1. Hf4S7Se in Cm: MACE-MPA-0+D3(BJ) (machine-learned potential) polycrystalline shear modulus in the Voigt-Reuss-Hill approximation 25.55 GPa, Young's modulus (Voigt–Reuss–Hill average) 64.01 GPa, νH 0.253
2. MgCdSSe in P4/mmm: r2SCAN theoretical minimum direct band gap 1.567 eV
3. InAlTe3 in R3m: HSE06+D3(BJ) theoretical energy band gap 0.0 eV
4. LaTaO4 in I41/a, (101) surface, 4.9 Å film: PBEsol E_surf 0.9 J/m^2
5. TiPt2S2Se4 in P-3m1, neutral Ti-on-Pt antisite defect (Ti(Pt)), 36-atom cell: TPSS (remark: doubtful: the average over energy may be far from the value at the Fermi level itself, and can even change the other way) DOS within ~0.4 eV of EF 0.386 states/eV per atom
6. C15 TaCo2 in Fd-3m: OFR2 DOS within ~0.4 eV of EF 1.354 states/eV per atom, DOS spin polarization near EF -14.43 %, maximum site-projected spin moment 0.357 μB
7. YHBrI in P63mc, free-standing 2D crystal, 2 layers: HSE06+D3 vertical height h between the lowest and highest atoms 11.57 Å, average spacing between adjacent layers 7.577 Å
8. TiIn, (001) thin film, about 10 Å thick ({10-10} on the underlying hexagonal axes), with Cd for the outermost In: HSE06 theoretical energy band gap 0.0 eV
9. MnNi3TeSe3 in R3m: LDA DOS within ~0.4 eV of EF 0.683 states/eV per atom
10. ordered ZnSiP1.5As0.5 in C2, Sb on the As site (Sb(As)), 1 in 4: r²SCAN0 theoretical largest spacing between adjacent energy levels near the Fermi level 2.603 eV, theoretical energy gap between occupied and unoccupied states 2.603 eV
11. Cu3InO6 in C2/m: r2SCAN DOS within ~0.4 eV of EF 0.194 states/eV per atom, DOS spin polarization near EF -22.66 %, maximum site-projected spin moment 0.969 μB
12. V3TaNb2C6 in P-1, W substituting for Nb, 1 in 4: PET-OMAD-S (machine-learned potential) substitutional energy 1.3 eV
13. Sb4Se3 in R-3m, neutral Se vacancy defect (v(Se)) (3-fold site), 28-atom cell: rev-vdW-DF2 theoretical energy gap between occupied and unoccupied states 0.000 eV
14. YSc3Al4 in Im-3m: r2SCAN theoretical energy band gap 0.0 eV
15. Hf3Rh3Ni2B in P-62m, neutral Ni vacancy defect (v(Ni)), 27-atom cell: HSE06 DOS within ~0.4 eV of EF 0.284 states/eV per atom
16. ordered Ga0.5Al0.5N in Pca21, (100) slab, 10.9 Å film: HSE06@PBE ionization potential 6.5 eV
17. MgTi4N5 in Immm: BEEF-vdW theoretical energy band gap 0.0 eV
18. AgAl3AsPTe2 in I212121: TPSS (remark: doubtful: it includes the strain energy of another functional's geometry) excess enthalpy over a mechanical mixture of P-4m2 AgAl3As2Te2 and P-4m2 AgAl3P2Te2 0.676 meV atom⁻¹
19. WAl, (001) film, about 12 Å thick ({100} on the underlying cubic axes), with Pt for the outermost Al: PBEsol DOS within ~0.2 eV of EF 0.771 states/eV per atom
20. BaMoWO6 in P312: PBEsol DOS within ~0.4 eV of EF 0.386 states/eV per atom, DOS spin polarization near EF 78.52 %, maximum site-projected spin moment 1.402 μB
21. Pt7Al in Fm-3m: HSE06 DOS within ~0.4 eV of EF 0.770 states/eV per atom
22. LaIr4B4 in P42/n, (001) slab, 5.9 Å film: MS0 DOS within ~0.2 eV of EF 0.446 states/eV per atom
23. Zr4NiBi2 in I4/mcm, (101) surface, 4.6 Å film: PBEsol E_surf 1.4 J/m^2
24. Ta5W2 in R-3m: PET-OMAD-S (machine-learned potential) volume per atom 17 Å^3/atom